Computed values

A 2D sheet of VMn3Te8 (R-3m, #166) (2L) was studied in r2SCAN+rVV10, where its cleavage energy equals 0.4 J/m².